First-principles data

Cd2ZnHg3S3Se3 (Cm) by SOGGA11-X (remark: doubtful: it includes the strain energy of another functional's geometry) -> energy of mixing from Cd2Hg4S3Se3 and Cd2Zn4S3Se3 in the Cm structure 13.52 meV/atom